Relaxed structures from a DFT study of SiH3SiH2SiH2 adsorbed on Si-terminated CoSi2(111) precovered with 2.7 Me-amd per nm²

They can include metastable forms and reference structures, such as a clean host or a free molecule. Learned potentials proposed many of the starting structures, and made any amorphous part.

A slab (C16Co48H43N8Si99), relaxed in rev-vdW-DF2 with the first 72 atoms held:
214
Lattice="13.1029 0 0 -6.5515 11.3475 0 0 0 30" pbc="T T F"
Si 4.368 0 6
Si 10.919 0 6
Si 1.092 1.891 6
Si 7.643 1.891 6
Si -2.184 3.783 6
Si 4.368 3.783 6
Si 1.092 5.674 6
Si 7.643 5.674 6
Si -2.184 7.565 6
Si 4.368 7.565 6
Si -5.46 9.456 6
Si 1.092 9.456 6
Co 2.184 0 6.772
Co 8.735 0 6.772
Co -1.092 1.891 6.772
Co 5.46 1.891 6.772
Co 2.184 3.783 6.772
Co 8.735 3.783 6.772
Co -1.092 5.674 6.772
Co 5.459 5.674 6.772
Co -4.368 7.565 6.772
Co 2.184 7.565 6.772
Co -1.092 9.456 6.772
Co 5.459 9.456 6.772
Si 0 0 7.544
Si 6.551 0 7.544
Si 3.276 1.891 7.544
Si 9.827 1.891 7.544
Si 0 3.783 7.544
Si 6.551 3.783 7.544
Si -3.276 5.674 7.544
Si 3.276 5.674 7.544
Si 0 7.565 7.544
Si 6.551 7.565 7.544
Si -3.276 9.456 7.544
Si 3.276 9.456 7.544
Si 2.184 0 9.088
Si 8.735 0 9.088
Si -1.092 1.891 9.088
Si 5.46 1.891 9.088
Si 2.184 3.783 9.088
Si 8.735 3.783 9.088
Si -1.092 5.674 9.088
Si 5.459 5.674 9.088
Si -4.368 7.565 9.088
Si 2.184 7.565 9.088
Si -1.092 9.456 9.088
Si 5.459 9.456 9.088
Co 0 0 9.861
Co 6.551 0 9.861
Co 3.276 1.891 9.861
Co 9.827 1.891 9.861
Co 0 3.783 9.861
Co 6.551 3.783 9.861
Co -3.276 5.674 9.861
Co 3.276 5.674 9.861
Co 0 7.565 9.861
Co 6.551 7.565 9.861
Co -3.276 9.456 9.861
Co 3.276 9.456 9.861
Si 4.368 0 10.633
Si 10.919 0 10.633
Si 1.092 1.891 10.633
Si 7.643 1.891 10.633
Si -2.184 3.783 10.633
Si 4.368 3.783 10.633
Si 1.092 5.674 10.633
Si 7.643 5.674 10.633
Si -2.184 7.565 10.633
Si 4.368 7.565 10.633
Si -5.46 9.456 10.633
Si 1.092 9.456 10.633
Si 6.532 0.003 12.166
Si 13.089 -0.001 12.174
Si 3.281 1.911 12.175
Si 9.86 1.885 12.176
Si 0.01 3.773 12.174
Si 6.562 3.77 12.172
Si 3.268 5.681 12.179
Si 9.816 5.677 12.178
Si 0 7.573 12.174
Si 6.554 7.586 12.166
Si -3.285 9.443 12.187
Si 3.297 9.436 12.174
Co 4.34 0.001 12.943
Co 1.094 1.876 12.941
Co 7.669 1.861 12.929
Co 7.611 5.692 12.935
Co 1.1 9.479 12.908
Co -2.165 3.804 12.964
Co 4.388 3.805 12.963
Co 1.065 5.677 12.958
Co -2.171 7.544 12.961
Co 4.404 7.55 12.988
Co 7.628 9.475 12.964
Co 4.363 11.321 12.974
Si 5.471 1.891 13.649
Si 8.735 3.782 13.615
Si 2.185 7.57 13.63
Si 12.01 1.888 13.685
Si 2.187 3.783 13.654
Si -4.371 7.581 13.694
Si -1.089 9.47 13.676
Si 2.196 11.335 13.737
Si 2.172 0.009 13.754
Si -1.084 5.67 13.798
Si 5.461 5.665 13.787
Si 5.458 9.45 13.764
Si 4.312 0.027 15.224
Si 7.702 1.843 15.208
Si 7.62 5.683 15.208
Si -2.138 7.535 15.244
Si -5.464 9.499 15.25
Si 1.077 9.483 15.174
Si 1.091 1.87 15.251
Si -2.12 3.819 15.29
Si 4.389 3.821 15.289
Si 1.048 5.624 15.286
Si 4.385 7.488 15.287
Si 4.351 11.325 15.27
Co 5.502 1.905 15.924
Co 2.197 3.76 15.918
Co 8.769 3.812 15.869
Co 2.16 7.539 15.887
Co 11.988 1.884 15.971
Co -4.338 7.614 16.012
Co -1.073 9.502 15.991
Co 5.45 9.42 16.244
Co -4.411 11.344 16.156
Co 2.198 11.285 16.162
Co 5.495 5.66 16.329
Co -1.085 5.68 16.352
Si 6.651 3.683 16.541
Si 3.241 9.346 16.518
Si 6.493 0.049 16.646
Si 3.295 1.912 16.64
Si 9.807 1.91 16.642
Si 9.732 5.683 16.561
Si 6.646 7.587 16.57
Si 0.051 7.662 16.552
Si -3.178 9.456 16.64
Si 13.023 0.064 16.658
Si 0.054 3.716 16.743
Si 3.217 5.665 16.71
N -3.86 10.651 18.047
N 1.389 11.335 18.102
H 1.1 9.252 18.245
H 7.816 9.144 18.258
N 3.655 1.402 18.416
N 9.187 1.948 18.41
H 7.705 5.522 18.355
N -1.194 5.747 18.387
N 5.611 5.704 18.358
H -2.201 7.589 18.352
N 3.322 5.844 18.531
Si 5.115 9.188 18.52
H 0.986 1.961 18.64
N -0.038 3.767 18.572
H 1.282 6.206 18.602
H 10.345 3.647 18.68
C 3.457 0.169 18.826
H 4.154 3.371 18.827
C 8.332 1.06 18.879
C -4.781 9.875 18.897
C 1.155 10.116 18.918
H 3.871 8.445 18.976
C 6.879 5.587 19.073
C 4.531 5.831 19.119
C -1.839 6.859 19.085
C -0.675 4.796 19.158
H 5.411 2.21 19.302
C 4.325 2.382 19.271
C 0.652 2.743 19.339
C 9.626 3.055 19.255
C 2.127 6.15 19.298
H 6.127 8.38 19.314
H -5.518 10.55 19.361
H 8.79 3.714 19.53
H 0.202 10.158 19.47
H 1.989 9.96 19.62
H 11.356 0.977 19.658
H 6.898 4.674 19.701
H -2.711 6.528 19.682
H 7.067 6.458 19.727
H -4.26 9.304 19.683
H 2.211 7.133 19.797
H -1.133 7.381 19.76
H 1.542 3.146 19.856
H -2.259 9.965 20.042
H -0.007 2.262 20.076
H 1.915 5.376 20.054
Si 4.893 10.914 20.143
C -2.526 11.028 20.128
H 10.11 2.674 20.169
C 7.821 1.228 20.284
H 3.907 2.363 20.291
H 4.923 0.249 20.394
H 7.463 2.258 20.433
H 7.006 0.535 20.508
C 4.652 5.93 20.617
C -0.794 4.87 20.659
H 5.251 6.813 20.889
H 3.628 10.684 20.934
H 8.625 1.053 21.016
H -1.851 4.924 20.96
H 5.171 5.047 21.024
H -0.312 5.782 21.045
H -3.246 11.132 20.957
H 3.679 6.012 21.108
H -0.338 4.007 21.153
H 1.128 0.458 21.57
Si 6.492 10.939 21.874
H 7.03 9.57 22.163
H 12.466 0.117 23.155

A slab (C16Co48H43N8Si99), relaxed in rev-vdW-DF2 with the first 72 atoms held:
214
Lattice="13.1029 0 0 -6.5515 11.3475 0 0 0 30" pbc="T T F"
Si 4.368 0 6
Si 10.919 0 6
Si 1.092 1.891 6
Si 7.643 1.891 6
Si -2.184 3.783 6
Si 4.368 3.783 6
Si 1.092 5.674 6
Si 7.643 5.674 6
Si -2.184 7.565 6
Si 4.368 7.565 6
Si -5.46 9.456 6
Si 1.092 9.456 6
Co 2.184 0 6.772
Co 8.735 0 6.772
Co -1.092 1.891 6.772
Co 5.46 1.891 6.772
Co 2.184 3.783 6.772
Co 8.735 3.783 6.772
Co -1.092 5.674 6.772
Co 5.459 5.674 6.772
Co -4.368 7.565 6.772
Co 2.184 7.565 6.772
Co -1.092 9.456 6.772
Co 5.459 9.456 6.772
Si 0 0 7.544
Si 6.551 0 7.544
Si 3.276 1.891 7.544
Si 9.827 1.891 7.544
Si 0 3.783 7.544
Si 6.551 3.783 7.544
Si -3.276 5.674 7.544
Si 3.276 5.674 7.544
Si 0 7.565 7.544
Si 6.551 7.565 7.544
Si -3.276 9.456 7.544
Si 3.276 9.456 7.544
Si 2.184 0 9.088
Si 8.735 0 9.088
Si -1.092 1.891 9.088
Si 5.46 1.891 9.088
Si 2.184 3.783 9.088
Si 8.735 3.783 9.088
Si -1.092 5.674 9.088
Si 5.459 5.674 9.088
Si -4.368 7.565 9.088
Si 2.184 7.565 9.088
Si -1.092 9.456 9.088
Si 5.459 9.456 9.088
Co 0 0 9.861
Co 6.551 0 9.861
Co 3.276 1.891 9.861
Co 9.827 1.891 9.861
Co 0 3.783 9.861
Co 6.551 3.783 9.861
Co -3.276 5.674 9.861
Co 3.276 5.674 9.861
Co 0 7.565 9.861
Co 6.551 7.565 9.861
Co -3.276 9.456 9.861
Co 3.276 9.456 9.861
Si 4.368 0 10.633
Si 10.919 0 10.633
Si 1.092 1.891 10.633
Si 7.643 1.891 10.633
Si -2.184 3.783 10.633
Si 4.368 3.783 10.633
Si 1.092 5.674 10.633
Si 7.643 5.674 10.633
Si -2.184 7.565 10.633
Si 4.368 7.565 10.633
Si -5.46 9.456 10.633
Si 1.092 9.456 10.633
Si 0.012 0.037 12.161
Si 3.284 1.885 12.175
Si 9.835 1.919 12.171
Si 0.001 3.802 12.195
Si 6.53 3.798 12.182
Si -3.269 5.67 12.182
Si 3.263 5.674 12.167
Si 0.029 7.538 12.181
Si 6.532 7.527 12.17
Si -3.258 9.448 12.162
Si 3.243 9.444 12.166
Si 0.042 11.344 12.18
Co 10.908 0.015 12.886
Co 7.666 1.936 12.932
Co 4.332 3.794 12.946
Co -2.16 7.571 12.938
Co -5.458 9.451 12.885
Co -2.145 11.325 12.916
Co 1.11 1.921 12.978
Co 10.914 3.778 12.997
Co 7.65 5.646 12.992
Co 1.131 5.674 13.03
Co 4.32 7.549 12.972
Co 1.081 9.425 13.01
Si 5.459 9.464 13.52
Si 5.471 1.895 13.648
Si -4.361 7.565 13.628
Si -4.35 11.339 13.62
Si 8.737 0.006 13.655
Si -1.077 1.882 13.704
Si -1.087 5.673 13.689
Si 5.453 5.68 13.71
Si 2.178 3.781 13.822
Si 8.754 3.79 13.821
Si 2.167 7.566 13.848
Si -1.086 9.442 13.757
Si 7.68 1.925 15.221
Si 4.34 3.783 15.225
Si -2.182 7.569 15.236
Si 7.619 9.453 15.167
Si -2.132 11.316 15.183
Si 4.354 11.345 15.171
Si 1.11 1.914 15.306
Si 10.906 3.733 15.335
Si 7.685 5.64 15.322
Si 4.314 7.58 15.286
Si 1.071 9.43 15.336
Si 1.12 5.646 15.358
Co 5.412 9.463 15.738
Co 8.718 0.007 15.926
Co 5.483 1.903 15.931
Co 8.733 7.564 15.892
Co -4.338 11.341 15.881
Co 12.056 1.797 16.01
Co -1.09 5.644 15.963
Co 5.483 5.718 16.022
Co -1.124 9.479 16.243
Co 8.739 3.738 16.338
Co 2.227 3.774 16.372
Co 2.158 7.573 16.385
Si 3.354 1.765 16.543
Si 6.592 0.061 16.626
Si 9.907 1.759 16.629
Si 6.457 3.793 16.571
Si 3.39 5.689 16.631
Si -3.372 9.43 16.553
Si -0.04 3.743 16.747
Si -3.253 5.719 16.719
Si -0.133 7.519 16.661
Si 6.552 7.714 16.665
Si 3.327 9.54 16.672
Si 6.597 11.112 16.733
H 7.611 1.805 18.361
N 2.357 3.536 18.39
H 4.452 3.716 18.384
N 8.537 3.696 18.368
N 2.174 7.589 18.414
Si -1.601 10.138 18.438
H 10.965 0.01 18.501
N 9.693 5.678 18.543
H 1.002 5.857 18.478
N 6.611 8.102 18.493
N 3.418 9.523 18.495
N 7.02 10.459 18.493
H 4.398 0.197 18.56
H 1.29 1.015 18.611
N 0.062 3.53 18.569
H -2.131 7.306 18.645
H -2.005 3.472 18.654
H 6.458 6.026 18.65
C 7.892 2.588 19.076
C 1.275 3.424 19.148
C 3.641 3.504 19.091
C 9.021 4.669 19.127
C 2.824 8.495 19.132
C 6.848 9.277 19.114
C 1.518 6.526 19.172
H -2.7 9.417 19.225
C 3.915 10.687 19.216
C 0.984 0.22 19.303
C -1.159 3.385 19.343
C -2.755 6.712 19.325
C 6.473 6.897 19.322
H 3.843 2.515 19.54
H 6.97 2.904 19.599
H 3.089 11.248 19.686
H 8.571 2.132 19.82
H -1.234 2.391 19.82
H 2.244 5.935 19.757
H -3.474 7.399 19.801
H 3.688 4.264 19.894
H 0.761 6.934 19.867
H 5.521 6.889 19.881
H -4.676 11.274 19.88
H 0.218 0.628 19.986
H 7.308 6.791 20.029
H 4.65 10.416 19.989
H -1.246 4.165 20.118
H -2.089 6.291 20.099
H 1.184 10.671 20.257
Si -0.228 10.175 20.353
C 1.391 3.216 20.637
C 8.865 4.627 20.626
C 2.963 8.338 20.625
C 6.993 9.241 20.621
H 3.557 7.435 20.847
H 2.13 2.438 20.869
H 7.821 4.42 20.902
H -5.079 8.958 20.901
H 0.436 2.936 21.09
H 9.471 3.813 21.056
H 1.737 4.142 21.127
H 9.171 5.565 21.099
H 1.987 8.205 21.109
H 6.314 8.508 21.071
H -0.16 8.852 21.072
H 3.454 9.199 21.088
H 6.788 10.214 21.076
H 5.417 1.727 21.347
H 3.741 0.062 21.8
Si 5.221 0.311 21.803
H 5.665 0.254 23.234

A slab (C16Co48H43N8Si99), relaxed in rev-vdW-DF2 with the first 72 atoms held:
214
Lattice="13.1029 0 0 -6.5515 11.3475 0 0 0 30" pbc="T T F"
Si 4.368 0 6
Si 10.919 0 6
Si 1.092 1.891 6
Si 7.643 1.891 6
Si -2.184 3.783 6
Si 4.368 3.783 6
Si 1.092 5.674 6
Si 7.643 5.674 6
Si -2.184 7.565 6
Si 4.368 7.565 6
Si -5.46 9.456 6
Si 1.092 9.456 6
Co 2.184 0 6.772
Co 8.735 0 6.772
Co -1.092 1.891 6.772
Co 5.46 1.891 6.772
Co 2.184 3.783 6.772
Co 8.735 3.783 6.772
Co -1.092 5.674 6.772
Co 5.459 5.674 6.772
Co -4.368 7.565 6.772
Co 2.184 7.565 6.772
Co -1.092 9.456 6.772
Co 5.459 9.456 6.772
Si 0 0 7.544
Si 6.551 0 7.544
Si 3.276 1.891 7.544
Si 9.827 1.891 7.544
Si 0 3.783 7.544
Si 6.551 3.783 7.544
Si -3.276 5.674 7.544
Si 3.276 5.674 7.544
Si 0 7.565 7.544
Si 6.551 7.565 7.544
Si -3.276 9.456 7.544
Si 3.276 9.456 7.544
Si 2.184 0 9.088
Si 8.735 0 9.088
Si -1.092 1.891 9.088
Si 5.46 1.891 9.088
Si 2.184 3.783 9.088
Si 8.735 3.783 9.088
Si -1.092 5.674 9.088
Si 5.459 5.674 9.088
Si -4.368 7.565 9.088
Si 2.184 7.565 9.088
Si -1.092 9.456 9.088
Si 5.459 9.456 9.088
Co 0 0 9.861
Co 6.551 0 9.861
Co 3.276 1.891 9.861
Co 9.827 1.891 9.861
Co 0 3.783 9.861
Co 6.551 3.783 9.861
Co -3.276 5.674 9.861
Co 3.276 5.674 9.861
Co 0 7.565 9.861
Co 6.551 7.565 9.861
Co -3.276 9.456 9.861
Co 3.276 9.456 9.861
Si 4.368 0 10.633
Si 10.919 0 10.633
Si 1.092 1.891 10.633
Si 7.643 1.891 10.633
Si -2.184 3.783 10.633
Si 4.368 3.783 10.633
Si 1.092 5.674 10.633
Si 7.643 5.674 10.633
Si -2.184 7.565 10.633
Si 4.368 7.565 10.633
Si -5.46 9.456 10.633
Si 1.092 9.456 10.633
Si 6.558 0.001 12.166
Si 3.288 1.924 12.17
Si 9.856 1.893 12.177
Si -0.005 3.806 12.169
Si 6.562 3.776 12.181
Si 3.263 5.675 12.185
Si 9.808 5.681 12.182
Si -0.001 7.568 12.183
Si 6.54 7.559 12.166
Si -3.272 9.426 12.177
Si 3.292 9.431 12.181
Si 6.529 11.344 12.175
Co 4.371 0.001 12.911
Co 1.078 1.916 12.895
Co 7.673 1.866 12.94
Co 7.626 9.44 12.921
Co 1.097 9.469 12.922
Co -2.173 3.816 12.965
Co 4.391 3.809 12.986
Co 1.068 5.68 12.976
Co 7.612 5.694 12.961
Co -2.17 7.531 12.98
Co 4.394 7.539 12.989
Co 4.355 11.325 12.974
Si 2.179 0.008 13.569
Si 8.735 3.785 13.638
Si 5.473 1.887 13.654
Si 12.001 1.898 13.671
Si 2.186 3.785 13.678
Si -4.365 7.583 13.729
Si 2.187 7.569 13.666
Si 5.457 9.443 13.746
Si -1.093 9.465 13.688
Si -1.079 5.671 13.831
Si 5.46 5.667 13.823
Si 2.191 11.328 13.751
Si 4.305 0.017 15.208
Si 7.7 1.85 15.222
Si 1.051 1.922 15.188
Si 7.632 5.708 15.243
Si -5.466 9.479 15.212
Si 1.071 9.467 15.199
Si -2.13 3.819 15.295
Si 4.389 3.808 15.325
Si 1.072 5.607 15.306
Si 4.387 7.504 15.303
Si -2.155 7.551 15.281
Si 4.328 11.299 15.28
Co 2.103 0.027 15.806
Co 5.491 1.893 15.932
Co 8.765 3.828 15.898
Co 2.157 7.538 15.932
Co 11.951 1.871 15.951
Co 2.215 3.726 15.96
Co -1.123 9.489 15.998
Co -4.308 7.666 16.078
Co 5.458 9.422 16.168
Co 2.179 11.266 16.165
Co -1.048 5.633 16.378
Co 5.512 5.679 16.355
Si 6.471 0.031 16.614
Si 0 0.059 16.56
Si 6.636 3.673 16.568
Si 9.746 5.704 16.597
Si 6.672 7.618 16.619
Si 0.031 7.661 16.562
Si 3.265 9.34 16.624
Si 3.278 1.751 16.705
Si 9.782 1.888 16.666
Si 3.233 5.669 16.721
Si 0.059 3.654 16.756
Si -3.283 9.693 16.83
N 1.247 11.333 18.074
H 1.061 9.247 18.32
N 9.082 1.922 18.417
H 7.701 5.471 18.388
N -1.139 5.631 18.4
N 5.61 5.686 18.381
H -1.983 7.541 18.372
Si 5.769 9.476 18.437
N 3.569 1.314 18.52
N 3.324 5.855 18.539
H 3.769 3.384 18.568
N -0.09 3.599 18.578
H 1.272 6.139 18.599
H 0.931 1.785 18.651
H 10.287 3.578 18.74
N -3.315 10.291 18.654
C 8.158 1.085 18.84
H 7.089 10.06 18.893
C 0.939 10.153 18.928
H -4.047 8.369 19.003
C 6.876 5.591 19.102
C 4.528 5.812 19.138
C -1.72 6.767 19.101
C 3.479 0.153 19.199
C -0.71 4.635 19.168
H 5.798 8.17 19.218
C 0.36 2.436 19.328
C 3.91 2.54 19.256
C 9.548 2.99 19.296
C 2.109 6.077 19.304
H -0.102 10.168 19.295
H 4.963 2.543 19.582
H 8.736 3.669 19.593
H -2.643 6.49 19.645
C -3.641 9.204 19.591
H -0.488 1.845 19.717
H 7.077 6.499 19.701
H 6.883 4.721 19.785
H -1.01 7.212 19.825
H 1.637 10.098 19.774
H 2.148 7.032 19.86
H 1.913 5.251 20.009
H 10.394 0.377 20.138
H 3.252 2.706 20.124
H -2.751 8.854 20.14
C 7.512 1.305 20.179
H 10.014 2.561 20.2
H 1.016 2.719 20.169
Si 4.506 10.382 20.215
H 6.606 0.701 20.285
H 7.245 2.366 20.294
H -4.41 9.507 20.315
C 4.636 5.883 20.638
C 3.664 0.2 20.702
C -0.897 4.668 20.663
H 3.441 9.432 20.699
H -1.939 4.908 20.92
H 5.281 6.726 20.933
H 8.2 1.048 21.002
H 4.265 1.059 21.014
H 5.099 4.966 21.036
H -0.639 3.712 21.129
H -0.271 5.453 21.117
H 3.663 6.012 21.119
H -2.394 10.639 21.069
H 2.689 0.27 21.214
H 0.447 0.304 21.779
Si 6.012 10.544 22.009
H 6.812 9.285 22.164
H 5.373 10.818 23.338

A slab (C16Co48H43N8Si99), relaxed in rev-vdW-DF2 with the first 72 atoms held:
214
Lattice="13.1029 0 0 -6.5515 11.3475 0 0 0 30" pbc="T T F"
Si 4.368 0 6
Si 10.919 0 6
Si 1.092 1.891 6
Si 7.643 1.891 6
Si -2.184 3.783 6
Si 4.368 3.783 6
Si 1.092 5.674 6
Si 7.643 5.674 6
Si -2.184 7.565 6
Si 4.368 7.565 6
Si -5.46 9.456 6
Si 1.092 9.456 6
Co 2.184 0 6.772
Co 8.735 0 6.772
Co -1.092 1.891 6.772
Co 5.46 1.891 6.772
Co 2.184 3.783 6.772
Co 8.735 3.783 6.772
Co -1.092 5.674 6.772
Co 5.459 5.674 6.772
Co -4.368 7.565 6.772
Co 2.184 7.565 6.772
Co -1.092 9.456 6.772
Co 5.459 9.456 6.772
Si 0 0 7.544
Si 6.551 0 7.544
Si 3.276 1.891 7.544
Si 9.827 1.891 7.544
Si 0 3.783 7.544
Si 6.551 3.783 7.544
Si -3.276 5.674 7.544
Si 3.276 5.674 7.544
Si 0 7.565 7.544
Si 6.551 7.565 7.544
Si -3.276 9.456 7.544
Si 3.276 9.456 7.544
Si 2.184 0 9.088
Si 8.735 0 9.088
Si -1.092 1.891 9.088
Si 5.46 1.891 9.088
Si 2.184 3.783 9.088
Si 8.735 3.783 9.088
Si -1.092 5.674 9.088
Si 5.459 5.674 9.088
Si -4.368 7.565 9.088
Si 2.184 7.565 9.088
Si -1.092 9.456 9.088
Si 5.459 9.456 9.088
Co 0 0 9.861
Co 6.551 0 9.861
Co 3.276 1.891 9.861
Co 9.827 1.891 9.861
Co 0 3.783 9.861
Co 6.551 3.783 9.861
Co -3.276 5.674 9.861
Co 3.276 5.674 9.861
Co 0 7.565 9.861
Co 6.551 7.565 9.861
Co -3.276 9.456 9.861
Co 3.276 9.456 9.861
Si 4.368 0 10.633
Si 10.919 0 10.633
Si 1.092 1.891 10.633
Si 7.643 1.891 10.633
Si -2.184 3.783 10.633
Si 4.368 3.783 10.633
Si 1.092 5.674 10.633
Si 7.643 5.674 10.633
Si -2.184 7.565 10.633
Si 4.368 7.565 10.633
Si -5.46 9.456 10.633
Si 1.092 9.456 10.633
Si 0.021 0.007 12.167
Si 3.273 1.906 12.178
Si 9.87 1.894 12.171
Si 0.008 3.757 12.179
Si 6.544 3.79 12.167
Si 3.261 5.681 12.18
Si 9.818 5.673 12.181
Si -0.014 7.545 12.169
Si 6.556 7.601 12.18
Si -3.274 9.447 12.188
Si 3.293 9.43 12.172
Si -0.038 11.345 12.162
Co 7.654 1.887 12.887
Co 7.603 5.693 12.934
Co 1.072 9.445 12.878
Co 4.403 11.322 12.925
Co 4.33 0.004 12.982
Co 1.093 1.867 12.991
Co -2.162 3.804 12.983
Co 4.379 3.808 12.975
Co 1.058 5.665 12.967
Co -2.168 7.539 12.964
Co 4.393 7.552 12.997
Co -5.452 9.494 12.983
Si 5.473 1.894 13.633
Si 8.731 3.783 13.618
Si 2.172 7.56 13.639
Si 2.186 11.338 13.563
Si 12.002 1.883 13.727
Si 2.182 3.783 13.654
Si -4.367 7.575 13.681
Si -1.092 9.467 13.694
Si 2.186 0.019 13.829
Si -1.089 5.664 13.818
Si 5.452 5.675 13.802
Si 5.47 9.447 13.759
Si 1.074 9.464 15.147
Si 7.699 1.851 15.169
Si 7.619 5.67 15.206
Si 4.399 11.293 15.215
Si 4.339 0.042 15.304
Si 1.073 1.853 15.322
Si -2.129 3.793 15.314
Si 4.373 3.822 15.301
Si 1.036 5.645 15.303
Si -2.121 7.548 15.251
Si 4.368 7.517 15.308
Si -5.45 9.521 15.284
Co 2.234 11.288 15.803
Co 5.508 1.904 15.89
Co 2.17 3.761 15.909
Co 8.77 3.793 15.883
Co 2.16 7.543 15.901
Co 11.937 1.855 16.038
Co -4.344 7.585 15.979
Co -1.06 9.533 16.017
Co 5.464 9.404 16.217
Co 5.494 5.663 16.326
Co 2.164 0.006 16.35
Co -1.086 5.702 16.359
Si 6.648 3.68 16.522
Si 9.732 5.669 16.558
Si 6.654 7.585 16.566
Si 0.07 7.704 16.619
Si -3.188 9.399 16.574
Si 3.185 9.438 16.555
Si 12.99 0.032 16.708
Si 6.701 0.082 16.712
Si 9.661 1.804 16.742
Si 3.34 1.945 16.69
Si 0.021 3.723 16.745
Si 3.218 5.659 16.701
H 7.701 5.563 18.346
N 5.604 5.721 18.351
N -1.232 5.761 18.385
H -2.248 7.603 18.354
H -5.232 9.344 18.368
N -4.182 11.152 18.357
N 7.135 0.308 18.536
N 3.571 1.756 18.498
N 8.924 1.9 18.501
H 4.777 3.437 18.541
N 3.312 5.814 18.519
Si 5.095 9.111 18.474
N -0.101 3.766 18.572
H 1.263 6.114 18.59
H 0.841 1.923 18.652
H 10.488 3.26 18.669
H -0.471 9.874 18.778
H 3.927 8.231 18.853
C 3.012 0.692 19.103
C 7.949 1.214 19.123
C 6.873 5.599 19.065
C 4.522 5.837 19.109
C -1.882 6.871 19.084
C -4.836 10.069 19.083
C -0.741 4.797 19.155
C 4.319 2.742 19.254
C 9.636 2.926 19.273
C 2.11 6.094 19.284
H 6.17 8.427 19.308
C 0.513 2.704 19.35
C -0.117 10.702 19.412
H 9 3.804 19.471
H 6.903 4.668 19.663
H -2.751 6.534 19.68
H 7.052 6.455 19.741
H -4.14 9.52 19.744
H -5.668 10.447 19.703
H 11.355 0.831 19.806
H 5.138 2.282 19.831
H 2.163 7.087 19.768
H -1.178 7.393 19.759
H 1.391 3.066 19.914
H 3.672 3.315 19.94
H -1.001 11.148 19.896
H -0.199 2.235 20.048
Si 4.457 10.744 20.042
H 1.922 5.323 20.051
H 10.027 2.53 20.224
H 0.557 10.293 20.18
H 2.97 10.678 20.237
C 3.045 0.556 20.604
C 7.721 1.534 20.586
C 4.642 5.958 20.604
H 7.625 2.622 20.714
C -0.885 4.858 20.654
H -1.948 4.889 20.939
H 5.217 6.862 20.86
H -3.077 10.937 20.908
H 2.019 0.578 21.008
H 6.812 1.067 20.974
H 5.186 5.097 21.022
H -0.427 5.778 21.05
H 3.618 1.356 21.082
H 3.669 6.023 21.097
H 8.565 1.204 21.21
H -0.42 4.003 21.152
Si 5.328 10.22 22.16
H 6.818 10.387 22.211
H 5.046 8.796 22.533
H 4.769 11.073 23.261
